We ran PBEsol on HSE06 geometries on a pair made of a vanadium dopant on a Si site and a Ge dopant on a Si site in 4H-SiC (space group P6$_3$mc, hexagonal) (4H phase, S = 1/2 center at the Si h site and Si k site, net charge 0 e, local symmetry close to Cs) and found that its net spin on all the C atoms is 0.00 electrons, its net spin on all the Ge atoms is 0.00 electrons, its net spin on all the Si atoms is 0.10 electrons and its net spin on all the V atoms is 0.90 electrons.
When a pair made of a Li dopant on a Ga site and an Al dopant on a Ga site (LiGa–AlGa) in wurtzite GaN (space group P6$_3$mc, hexagonal) (charge 0, spin 1, about C1 symmetry, nucleus: Ga with 4 N at 1.92 to 1.96 Å, 1.96 Å from the atom with the most spin) is calculated with DD-PBE0 on HSE06 geometries, the quadrupole coupling eQVzz/h of ⁶⁹Ga is 14.8 MHz and the net spin on the atom (in its Voronoi cell) is -0.004 electrons.